DFT results

Task: estimate the r²SCAN result for an O atom (bonded to 2 In and 2 Zn; 2.88 Å from the defect) at interstitial H (charge -1; as H on metal; nearest metals Zn at 1.6 Å, Ga at 2.0 Å, Zn at 2.2 Å, Zn at 2.8 Å and Ga at 2.9 Å) in amorphous InGaZnO4 (cooled at 3 K/ps) (remark: such values missed their lab check; a learned potential made the glass; usually not the lowest form at this charge).
Answer: ¹⁷O C_Q 3.77 MHz and quadrupolar asymmetry parameter ηQ 0.85

Q: What does LAK on r2SCAN geometries give for an O atom (of a hydroxyl; neighbours In at 2.24 Å (which has 5 O), In at 2.31 Å (6 O), In at 2.44 Å (5 O); H at 0.972 Å; 0.97 Å from the defect) at interstitial H (charge -1; as a hydroxyl; nearest metals In at 2.6 Å, In at 2.7 Å, In at 2.7 Å, In at 3.2 Å and In at 3.2 Å) in amorphous form of In2O3 (remark: such values missed their lab check; a learned potential made the glass; it may ionize in a larger cell; metals trap two of the electrons, and in HSE06 such forms are almost never as stable as charge +1; includes a lasting rearrangement of the glass)?
A: The ¹⁷O C_Q is -6.70 MHz and the quadrupolar asymmetry parameter ηQ is 0.29.

Q: What does HSE06 on r2SCAN geometries give for an O atom (bonded to 1 Ga and 2 Zn at 1.85 to 1.99 Å) in amorphous indium gallium zinc oxide with an atomic ratio of In:Ga:Zn = 5:1:6 (defect-free, melt-quenched sample 2) (remark: such values missed their lab check; a learned potential made the glass; the sign means little, as η is near 1)?
A: The ¹⁷O C_Q is -2.43 MHz.